DFT results

MgN2Ti in #166 | PBEsol | E_f: -1.50 eV atom⁻¹
BaF6Nb2 in #162 | PET-MAD-S 1.6 (machine-learned potential) | stiffness matrix element C44: 32.79 GPa | highest zone-center phonon frequency of the computed cell: 490.5 cm⁻¹ | Poisson's ratio (Hill): 0.341 | longitudinal wave velocity of the polycrystalline aggregate: 4.667 km s⁻¹ | vt (polycrystal): 2.293 km s⁻¹ | Debye characteristic temperature from elastic data: 309.7 K
OSc6 in #162, -3% uniaxial strain along [0001] | r2SCAN | average DOS within approximately ±0.2 eV of the Fermi level: 1.367 states/eV per atom | E_strain: 6.966 meV per atom | uniaxial stress (+ tensile, − compressive): -3.652 GPa
In2N4SnZn in #25 | PET-OMat-S (machine-learned potential) | Debye characteristic temperature from elastic data: 400.1 K
Ge3Te4 in R-3m, on the lattice of Sn3Te4 | LDA | average DOS within approximately ±0.2 eV of the Fermi level: 0.716 states/eV per atom
AlPSe3Te in #1 | MACE-MPA-0+D3(BJ) (machine-learned potential) | lowest Γ-point phonon frequency excluding acoustic modes (imaginary reported as negative): 55.00 cm⁻¹
GaSiTi4 in #97 | HSE06 | B0: 144 GPa
Ga2Al2Sb3As in Pmm2 | PET-OMat-S (machine-learned potential) | Debye characteristic temperature from elastic data: 278.2 K
Al2HfNi4Zr in #187 | PET-OMat-S (machine-learned potential) | isotropic shear modulus μ (Hill approximation): 63.06 GPa | modulus of elasticity (Hill average): 165.9 GPa | stiffness matrix element C11: 241.7 GPa | stiffness matrix element C12: 112.3 GPa | stiffness matrix element C13: 99.40 GPa | stiffness matrix element C33: 241.3 GPa
In2AlGaS4 in I-42m | LDA | E_f: -0.77 eV atom⁻¹
BiGaPTl in #9 | HSE06 | V/N: 29.1 Å³/atom
F6MgPb in #148 | r2SCAN (remark: without LO-TO splitting) | top zone-centre optical mode: 523 cm⁻¹